Simulation summary

| crystal | symmetry | system | theory | remark | result |
|---|---|---|---|---|---|
| C14H24N2NiO15P4 | #15 | +2% biaxial (001) strain at constant perpendicular cell length | r²SCAN+rVV10 | - | mean distance to the nearest neighbour 1.170 Å; shortest distance from N to its first shell of neighbours 1.333 Å; longest distance from N to its first shell of neighbours 1.349 Å |
| GeSi5 | #42 | in the unit cell of SnSi5 | r2SCAN meta-GGA | - | mean distance to the nearest neighbour 2.421 Å; mean distance from the Ge site to its 4 nearest neighbours 2.474 Å |
| MoTaSe4 | #12 | in the unit cell of ZrTaSe4 | r²SCAN+rVV10 | - | mean distance to the nearest neighbour 2.605 Å; mean distance from the Mo site to its 6 nearest neighbours 2.604 Å |
| In5AlSb3As3 | P3m1 | - | DFT (PBEsol) | - | mean distance to the nearest neighbour 2.670 Å; lattice constant a 4.418 Å; lattice constant c 21.66 Å; mean distance from the In site to its 4 nearest neighbours 2.713 Å |
| Pt2Co3Ni2Al7 | #10 | +1.5% shear, axes [010] and [100] | DFT (PBEsol) | - | mean distance to the nearest neighbour 2.469 Å; shortest distance from Pt to its first shell of neighbours 2.584 Å; longest distance from Pt to its first shell of neighbours 2.940 Å |
| Co2Ir3Al4 | #47 | in the unit cell of Co2Cu3Al4 | DFT (PBEsol) | - | mean distance to the nearest neighbour 2.403 Å; mean distance from the Ir site to its 10 nearest neighbours 2.482 Å |
| La4AsPTe2 | #25 | -3% biaxial (001) strain at constant perpendicular cell length | r2SCAN meta-GGA | - | mean distance to the nearest neighbour 2.980 Å; shortest distance from As to its first shell of neighbours 2.954 Å; longest distance from As to its first shell of neighbours 3.070 Å |
| LiAgCu4Ga2S8 | #38 | +2% biaxial (010) strain at constant perpendicular cell length | r2SCAN meta-GGA | - | mean distance to the nearest neighbour 2.308 Å; shortest distance from Ga to its first shell of neighbours 2.282 Å; longest distance from Ga to its first shell of neighbours 2.329 Å |
| VMo2S4 | #12 | +2.4% [001] uniaxial strain, lateral dimensions fixed | DFT (PBEsol) | - | mean distance to the nearest neighbour 2.379 Å; shortest distance from S to its first shell of neighbours 2.365 Å; longest distance from S to its first shell of neighbours 2.595 Å |
| Hg6Zn4Se2TeS7 | Pm | on the lattice of Cd6Zn4Se2TeS7 | r2SCAN meta-GGA | - | mean distance to the nearest neighbour 2.448 Å; mean distance from the Hg site to its 4 nearest neighbours 2.595 Å |
| Nb2GeO6 | #15 | in the unit cell of Nb2SnO6 | r2SCAN meta-GGA | - | mean distance to the nearest neighbour 1.888 Å; mean distance from the Ge site to its 4 nearest neighbours 2.130 Å |
| Sb3Te4 | #166 | in the unit cell of Sb3Se4 | r²SCAN+D3(BJ) | - | mean distance to the nearest neighbour 2.943 Å; mean distance from the Te site to its first shell of neighbours 2.971 Å |
| BiAlB2O6 | #5 | +3.38% shear, axes [100] and [010] | DFT (PBEsol) | - | mean distance to the nearest neighbour 1.481 Å; shortest distance from B to its first shell of neighbours 1.344 Å; longest distance from B to its first shell of neighbours 1.409 Å |
| Ba2FePbO6 | #225 | - | DFT (PBEsol) | not the ground state; doubtful | mean distance to the nearest neighbour 2.121 Å |
| Ca2WSeO8 | P2/c | +2.25% uniaxial strain along [100], other dimensions held | HSE06 hybrid DFT | - | mean distance to the nearest neighbour 1.839 Å; shortest distance from O to its first shell of neighbours 1.649 Å; longest distance from O to its first shell of neighbours 1.787 Å |
| rutile MgF2 | - | +3% biaxial (110) strain at constant perpendicular cell length | r2SCAN meta-GGA | - | mean distance to the nearest neighbour 2.015 Å; shortest distance from F to its first shell of neighbours 1.990 Å; longest distance from F to its first shell of neighbours 2.050 Å |
| Cu4NiCd | P4/mmm | on the lattice of Pt4NiCd | DFT (PBEsol) | - | mean distance to the nearest neighbour 2.594 Å; mean distance from the Cu site to its 12 nearest neighbours 2.738 Å |
| LiPt3 | Pm-3m | on the lattice of ErPt3 | DFT (PBEsol) | - | mean distance to the nearest neighbour 2.861 Å; mean distance from the Li site to its 12 nearest neighbours 2.861 Å |
| YSc4N5 | #166 | +2% [1-100] uniaxial strain, lateral dimensions fixed | r2SCAN meta-GGA | - | mean distance to the nearest neighbour 2.293 Å; shortest distance from Sc to its first shell of neighbours 2.283 Å; longest distance from Sc to its first shell of neighbours 2.313 Å |
| LaPd2Al2 | #129 | +1.5% biaxial (001) strain at constant perpendicular cell length | DFT (PBEsol) | - | mean distance to the nearest neighbour 2.686 Å; shortest distance from Al to its first shell of neighbours 2.509 Å; longest distance from Al to its first shell of neighbours 2.565 Å |
| AgCd2InSe4 | #8 | in the unit cell of AgCd2GaSe4 | r2SCAN meta-GGA | - | mean distance to the nearest neighbour 2.568 Å; mean distance from the In site to its 4 nearest neighbours 2.597 Å |
| PbGeSi4N8 | #82 | +3% shear, axes [100] and [001] | HSE06 hybrid DFT | - | mean distance to the nearest neighbour 1.761 Å; shortest distance from Ge to its first shell of neighbours 1.881 Å; longest distance from Ge to its first shell of neighbours 1.911 Å |
| NiZrO3 | #148 | in the unit cell of NiTiO3 | r2SCAN meta-GGA | - | mean distance to the nearest neighbour 1.960 Å; mean distance from the Zr site to its 6 nearest neighbours 2.065 Å |
| Ge2Te3 | P-31m | +1.5% uniaxial strain along [0001], other dimensions held | r²SCAN+rVV10 | - | mean distance to the nearest neighbour 2.619 Å; shortest distance from Ge to its first shell of neighbours 2.419 Å; longest distance from Ge to its first shell of neighbours 2.935 Å |